Simulation summary

formula	space group	system	method	remark	result
TaBr5 + SiH4 → Ta(SiH3)Br4 + HBr silylation transition state in the gas phase	-	reaction path with spin multiplicity 1	ωB97X-D3(BJ)	-	distance between the Ta and Br atoms of the bond being broken 3.07 Å; Mayer bond order of the breaking Ta–Br bond 0.35; distance between the H and Si atoms of the bond being broken 2.12 Å; Mayer bond order of the breaking H–Si bond 0.06; length of the forming Ta–Si bond 2.67 Å; Mayer bond index for the forming Ta-Si bond 0.91
Al3Sc	Pm-3m	P on Al's site	DFT-r2SCAN	-	relaxation volume in a 216-site supercell -3.2 Å^3; shortest defect–Sc distance 2.77 Å; Bader charge on the P point-defect atom -1.66 e
face-centred cubic rhodium (110) surface carrying one carbon adatom per surface cell	-	lateral cell area of 123 Å²	r2SCAN + Boltzmann transport	this method missed its lab check	complement of the specularity parameter, 1 - p (0 for specular scattering) 0.619; surface-scattering contribution to the resistivity–thickness product per surface, thick-film limit, averaged over current directions 3.70 μΩ cm nm; (ρ_film − ρ0)·t/2 for a thick film with two identical surfaces, j ∥ [1-10] 3.10 μΩ cm nm; (ρ_film − ρ0)·t/2 for a thick film with two identical surfaces, j ∥ [001] 4.29 μΩ cm nm; σ_diff per defect 13.7 Å²; Δ(ρt) relative to the clean surface, per defect per nm² 0.82 μΩ cm nm
diamond cubic Si	Fd-3m	Al on Si's site next to Ga on Si's site, charge -1, spin 1/2, about C3v symmetry, nucleus: Si with 4 Si at 2.35 to 2.36 Å, 5.83 Å from the atom with the most spin, mean of 3 alike	r2SCAN on HSE06 geometries	the isotropic part lacks core polarization	isotropic part of the ²⁹Si hyperfine tensor -10.8 MHz; axial spin-dipolar term b of the ²⁹Si A-tensor (A∥ = a_iso + 2b) -1.81 MHz
(10-10) surface of AlN with one NH2 group bound to each outermost aluminum atom and one hydrogen atom to each outermost nitrogen atom	-	F atom (no bond to the surface; accepting 3 H bonds from N) of reacted HF (split into F (with no bond to the surface) and H (on N)), surface coverage 1.08 nm⁻²	HSE06 ΔSCF on r2SCAN+rVV10 geometries	its lab check passed, but had no case like this; other products may be lower	F 1s BE (vs. E_vac of the adsorbate-free surface, one-point calibration to experiment) 686.66 eV
the gas-phase dissociation VOF2⁻ → VOF⁻ + F	-	-	ωB97M-V//ωB97X-D3(BJ)	not checked against measurements	dissociation energy (T = 0 K) 6.22 eV
Al adatom on free-standing monolayer h-BN	-	-	DFT-HSE06	such sites, shapes and spins missed their lab check	shortest Al–B interatomic distance at charge -1 2.23 Å; Bader charge on Al (q = -1) 0.41 e
Ga-Zn-O in the amorphous phase (Ga:Zn at. ratio 1:1)	-	O atom (bonded to 1 Ga and 2 Zn at 1.80 to 1.93 Å), quenched, defect-free, sample ID 2	LAK on r2SCAN geometries	such values missed their lab check; a learned potential made the glass	NQCC C_Q for ¹⁷O 5.00 MHz